Simulation summary

r²SCAN and r²SCAN+rVV10 predicts that orthorhombic Mg4Te3S in Pmn2_1 has a frequency of the highest polar LO mode of 357 cm^-1.
r²SCAN gives Ca2Mg2As2O in I4/mmm a frequency of the highest polar LO mode of 468 cm^-1.
r²SCAN gives Cu2HgSiS4 in I-42m a frequency of the highest polar LO mode of 521 cm^-1.
r²SCAN+U+rVV10 and HSE06 predicts that orthorhombic FeTlBr3 in Pnma has a frequency of the highest polar LO mode of 232 cm^-1.
r²SCAN+U and HSE06 gives monoclinic Ga2MnF6 in C2/c a frequency of the highest polar LO mode of 634 cm^-1.
r²SCAN and r²SCAN+rVV10 gives AgGaP2Se6 in P-31c a frequency of the highest polar LO mode of 441 cm^-1.
r²SCAN predicts that calcite-type gallium borate in R-3c has a frequency of the highest polar LO mode of 1421 cm^-1.
r²SCAN predicts that tetragonal HfSrN2 in P4/nmm has a frequency of the highest polar LO mode of 775 cm^-1.
r²SCAN predicts that cubic Tl2SiF6 (thallium(I) hexafluorosilicate) in Fm-3m has a frequency of the highest polar LO mode of 764 cm^-1.
r²SCAN predicts that cubic Li4BH10N3 in I2_13 has a frequency of the highest polar LO mode of 3496 cm^-1.
r²SCAN gives KH3F4 in R-3c a frequency of the highest polar LO mode of 3011 cm^-1.
r²SCAN and r²SCAN+rVV10 gives orthorhombic InSr3P3 in Pnma a frequency of the highest polar LO mode of 317 cm^-1.
r²SCAN gives BaNd2ZnO5 in I4/mcm a frequency of the highest polar LO mode of 657 cm^-1.
r²SCAN and r²SCAN+rVV10 predicts that orthorhombic K2GeAs2 in Ibam has a frequency of the highest polar LO mode of 274 cm^-1.
r²SCAN predicts that rhombohedral BaMg2As2O8 in R-3 has a frequency of the highest polar LO mode of 914 cm^-1.
r²SCAN predicts that suolunite (Ca2Si2O5(OH)2·H2O) has a frequency of the highest polar LO mode of 3276 cm^-1.
r²SCAN gives Al2O3 in C2/m a frequency of the highest polar LO mode of 950 cm^-1.
r²SCAN+rVV10 and HSE06 predicts that rhombohedral CeNaSe2 in R-3m has a frequency of the highest polar LO mode of 220 cm^-1.
r²SCAN gives FeSi4As4 in P1 a frequency of the highest polar LO mode of 441 cm^-1.
r²SCAN and r²SCAN+rVV10 gives tetragonal Cd2GeSiAs4 in I-4 a frequency of the highest polar LO mode of 389 cm^-1.
r²SCAN+U and HSE06 predicts that ScHfWO6 in P42nm has a frequency of the highest polar LO mode of 801 cm^-1.
r²SCAN predicts that zinc-blende CuCl in F-43m has a frequency of the highest polar LO mode of 194 cm^-1. Experiment gives CuCl (F-43m) a zone-centre LO phonon of 217 cm⁻¹ (single crystal).
r²SCAN+U and HSE06 predicts that orthorhombic MoLa3O7 in P2_12_12_1 has a frequency of the highest polar LO mode of 783 cm^-1.
r²SCAN gives trigonal CaPtF6 (calcium hexafluoroplatinate) in P-31c a frequency of the highest polar LO mode of 648 cm^-1.
r²SCAN predicts that monoclinic Ti2Ca2O5Se2 in C2/m has a frequency of the highest polar LO mode of 1042 cm^-1.
r²SCAN and r²SCAN+rVV10 predicts that tetragonal Bi3Ca5F in I4/mcm has a frequency of the highest polar LO mode of 314 cm^-1.
r²SCAN gives monoclinic AlGa2BiO6 in C2/c (remark: has imaginary modes) a frequency of the highest polar LO mode of 937 cm^-1.
r²SCAN and HSE06 predicts that tetragonal Sc4Cu3Ba3O12 in I4/mcm has a frequency of the highest polar LO mode of 703 cm^-1.
r²SCAN+U and HSE06 gives ZnCrTi(PO4)3 in R3c a frequency of the highest polar LO mode of 1287 cm^-1.
r²SCAN predicts that tetragonal La4K5Si4O16F in I-4 has a frequency of the highest polar LO mode of 982 cm^-1.
r²SCAN predicts that AgSnO(AsO4) in C2/c has a frequency of the highest polar LO mode of 878 cm^-1.
r²SCAN predicts that orthorhombic KNOF2 in Pnma has a frequency of the highest polar LO mode of 2065 cm^-1.